Computed values

clean InAs (110), reaction As(CH3)3(g) → As(CH3)2* + CH3* (dissociative adsorption; As(CH3)2 goes to the As atom and CH3 to the In atom) at two bonded surface atoms (bare In and bare As), 1.57 nm² slab cell by HSE06-D3(BJ)//r2SCAN+rVV10 (remark: r2SCAN+rVV10 missed its lab check on barriers; a lower path may exist) => forward reaction barrier from the adsorbed state 2.71 eV, apparent barrier referenced to separated reactants 1.40 eV, activation energy for the back reaction 2.49 eV
H abstraction from adsorbed Mo((CH3)3CN)2(N(CH3)2)2, giving Mo((CH3)3CN)2(CH3NCH2)(N(CH3)2)* and H*, on Mo(110) at a CH3 precoverage of 5.7 nm⁻², simulation cell of 1.75 nm² in the surface plane by RPBE//rev-vdW-DF2 (remark: getting through the layer probably has a higher barrier; the reactant is unbound in this method, so this means little) => activation energy from the adsorbed reactant 4.87 eV
AlCp adsorbed on Al/Cu-terminated η2-CuAl(001) (axes b < c < a) by detailed balance with unit sticking on RPBE//rev-vdW-DF2 (remark: the same calculation in rev-vdW-DF2 missed its lab check on binding energies) => log10 of the desorption rate constant in s⁻¹ at 200 °C 7.7, log10 of the desorption rate constant in s⁻¹ at 300 °C 9.0, log10 of the desorption rate constant in s⁻¹ at 400 °C 9.9
zircon-type ZrSiO4, Ba-for-Si substitution (Ba(Si)) by DD-RSH-CAM => (3+/+) CTL above the VBM 2.13 eV, (3+/+) CTL below the CBM 5.87 eV, (+/0) CTL above the VBM 2.58 eV, (+/0) CTL below the CBM 5.41 eV, (0/2-) CTL above the VBM 4.07 eV, (0/2-) CTL below the CBM 3.93 eV
hafnium zirconium oxide (HfZrO4) (Pc), Y-for-Hf substitution (Y(Hf)), polar orthorhombic phase, Hf and Zr in alternate (001) planes, charge +1, spin 1, about C1 symmetry, nucleus: O with 2 Zr at 2.11 to 2.16 Å, 1 O at 2.29 Å and 1 Y at 2.35 Å, 4.38 Å from the atom with the most spin by HSE06 hybrid DFT (remark: a lower, rearranged state exists; the defect's images may have set the spin's place) => ¹⁷O Fermi contact term -28.1 MHz, axial component of the ¹⁷O hyperfine tensor, (A∥ − A_iso)/2 -43.1 MHz, ¹⁷O C_Q -9.09 MHz, EFG asymmetry parameter η 0.11, net unpaired spin inside the atomic Voronoi polyhedron 0.548 electrons, N_s↑ − N_s↓ in the atom's PAW sphere 0.011 electrons
AlH2(EtCp) adsorbed on Al-terminated Ni2Al3(10-11) by optB88-vdW//rev-vdW-DF2 (remark: the same calculation in rev-vdW-DF2 missed its lab check on binding energies; an adsorbate's ring lies on the surface, and has nearly left its metal) => ΔG_ads (harmonic approximation, 200 °C, 10 Pa) -0.90 eV, ΔG_ads (harmonic approximation, 300 °C, 10 Pa) -0.56 eV, ΔG_ads (harmonic approximation, 400 °C, 10 Pa) -0.22 eV
am-InGaZnO4 with a surface OH concentration of 6.9 per nm², surface O atom (bonded to Ga and In, and to Zr of the adsorbate; 0.4 Å below the adsorbate-free surface's top heavy atom) beside reacted Zr(NEtMe)4 (turned into C12H33N4Zr (with H from the slab, on Ga and O)), θ = 0.43 nm⁻² by r2SCAN on r2SCAN+rVV10 geometries (remark: one small patch, and a learned potential made the glass; the surface is metastable, as it has a lower form; other products may be lower) => Bader effective charge of oxygen in the ground state -1.28 e, net Bader charge of the core-ionized oxygen atom, core-hole charge included -0.80 e
HfO2 (Pca21), La on Hf's site, net spin 3 μB at charge +2 and 2 μB at charge +1 by HSE06 + one-dimensional multiphonon theory (remark: the same atoms are lower as another defect; the spin is unsure; such values missed their lab check badly, and real capture can be far faster) => hole capture cross-section σ_p at 300 K via direct multiphonon emission, defect charge q = +1 before capture 3.3e-18 cm², hole capture cross-section σ_p at 150 K via direct multiphonon emission, defect charge q = +1 before capture 1e-19 cm², hole capture cross-section σ_p at 450 K via direct multiphonon emission, defect charge q = +1 before capture 1.8e-17 cm², hole capture coefficient C_p at 300 K by direct multiphonon capture, initial charge state +1 2.1e-11 cm³/s, E_a of the hole-capture cross-section σ_p(T) around 300 K (initial charge state q = +1) 0.12 eV
P diffusion along the Σ11 (113)[1-10] symmetric tilt grain boundary in fcc Ir by r2SCAN meta-GGA (remark: this method missed its lab check) => E_m(P_Ir–V_Ir) along [1-10] 1.83 eV, E_m(P_Ir–V_Ir) along [33-2] 2.24 eV, barrier to phosphorus migration by an interstitial or interstitialcy mechanism along [1-10] 2.28 eV, barrier to phosphorus migration by an interstitial or interstitialcy mechanism along [33-2] 2.99 eV
H-terminated Si(110) (apart from the reaction site), band of the Si-H stretch of SiH bonded to three Si (the lower in wavenumber of 2 such; one mode per cell) at the reacting site after the step SiH3CH3(g) → SiH3* + CH3* (at two bonded surface atoms (bare Si and bare Si)), lateral cell size 1.3 nm² by r2SCAN+rVV10 (remark: the product may have lower forms) => harmonic vibrational wavenumber ν̃ 2141 1/cm, anharmonicity-corrected wavenumber (Morse model) 2061 1/cm, harmonic frequency ω of the deuterated analog (D for H) 1539 1/cm
Co_Cu in the outermost atomic layer of Cu(111) by RPBE on rescaled rev-vdW-DF2 geometries (remark: the same calculation in rev-vdW-DF2 missed its lab check on pure metals) => Co-for-Cu replacement energy (reference states: ferromagnetic solid for Co, elemental solid for Cu) 0.88 eV
(101) surface of α-cristobalite SiO2 with 4.9 Q³ silanols/nm², band of the symmetric N-C stretch of CH3 bonded to N (3 modes per cell) at the reacting site after the step Mg-O-H* + Hf(NMe2)4 → Mg-O-Hf(NMe2)3* + HNMe2 (earlier: MgCp2 binds at O-H and loses Cp as CpH, then H2O replaces the grafted group's Cp with OH, releasing CpH), lateral cell size 1.6 nm² by rev-vdW-DF2 (remark: such values missed their lab check in r2SCAN+rVV10; the product may have lower forms) => intensity-weighted centroid of the harmonic frequencies 936 1/cm
surface dissociation step HfNI3* + * → HfNI2* + I* on Hf/N-terminated HfN(100) by harmonic transition-state theory on rev-vdW-DF2 (remark: this method missed its lab check on barriers; the saddle has no imaginary mode on a rigid slab) => log10 k_f(200 °C) in s⁻¹ 9.0, log10 k_f(300 °C) in s⁻¹ 9.6, log10 k_f(400 °C) in s⁻¹ 10.0, log10 k_b (s⁻¹ per site, unit coverages) at 300 °C 11.1
amorphous Ga2O3, O atom (bonded to 3 Ga; 2.83 Å from the defect) at interstitial H (charge -1; as a hydroxyl; nearest metals Ga at 2.4 Å, Ga at 2.6 Å, Ga at 2.6 Å, Ga at 2.7 Å and Ga at 2.8 Å) by r2SCAN meta-GGA (remark: such values missed their lab check; a learned potential made the glass; metals trap two of the electrons; includes a lasting rearrangement of the glass) => electric quadrupole coupling constant C_Q of the O-17 nucleus 6.17 MHz, EFG asymmetry parameter η 0.14
initially unpassivated aluminum (100) surface with iodine adsorbed to an areal density of 0.8 atoms/nm², reaction 1/2 I2(g) → I(surface), lateral cell area of 1.27 nm² by rev-vdW-DF2//r2SCAN+rVV10 (remark: r2SCAN+rVV10 missed its lab check) => mean energy of reaction for building up this coverage from zero -1.35 eV
amorphous In-Zn oxide (In:Zn = 1:3), O atom (bonded to 4 Zn; 3.11 Å from the defect) at interstitial H (charge +1; as a hydroxyl; nearest metals Zn at 2.2 Å, Zn at 2.5 Å, In at 2.7 Å, In at 2.8 Å and Zn at 2.8 Å) by r2SCAN meta-GGA (remark: such values missed their lab check; a learned potential made the glass) => electric quadrupole coupling constant C_Q of the O-17 nucleus 2.00 MHz, EFG asymmetry parameter η 0.45